DFT results

According to r2SCAN, intermetallic Mg4AuAl (I422) has a DOS within ~0.2 eV of EF of 0.356 states/eV per atom, a direction-averaged ωp of 6.272 eV, an in-plane Drude plasma frequency of 6.264 eV, an intraband plasma frequency ωp (E ∥ c) of 6.287 eV, a direction-averaged ρλ of 12.08 10⁻¹⁶ Ω m² and a product of resistivity and electron mean free path in the ab plane of 11.79 10⁻¹⁶ Ω m².
According to PBEsol, intermetallic ZrV4W (F-43m) (on the lattice of TiV4W) has a DOS within ~0.2 eV of EF of 1.329 states/eV per atom, a direction-averaged ωp of 3.210 eV and a direction-averaged ρλ of 8.684 10⁻¹⁶ Ω m².
At the LDA level, Rb2BiIO6 (Fm-3m) shows an electron effective mass of 0.24 m0.
According to HSE06, lanthanum aluminum carbide (LaAl2C2) (P-3m1) has a C33 of 293.4 GPa, a C44 of 140.4 GPa, a polycrystalline Poisson's ratio ν (Hill average) of 0.172, a polycrystalline longitudinal sound velocity of 7.715 km/s, a polycrystalline transverse sound velocity of 4.857 km/s and a θD from the mean sound velocity of 662.4 K.
At the PBEsol level, MoSnS3Se (C2/m) shows a DOS within ~0.4 eV of EF of 0.505 states/eV per atom.
At the r2SCAN level, intermetallic Ca3Ag2 (P-3m1) shows a heat of formation of -0.19 eV per atom.
According to M06-SX, Cs2H2FCl3 (Fmm2) (+1.2% uniaxial strain along [100]) has a computed smallest direct gap of 6.100 eV.
According to r2SCAN, cesium thallium indium iodide (Cs2TlInI4) (P2/m) has a volume of 50.7 Å³ per atom.